Simulation summary

| Compound | Space group | Functional | Result |
|---|---|---|---|
| rubidium tetraperoxotantalate | I-42m | Miller's rule for second-harmonic generation (r2SCAN's χ⁽²⁾, scaled to HSE06's gap) | largest phase-matchable effective SHG coefficient at 1064 nm 0.00 pm/V |
| Ta<sub>6</sub>W<sub>5</sub>Ir | C2/m | phonons alone in r2SCAN, at 300 K | electron MFP at 300 K from r²SCAN 18.2 nm |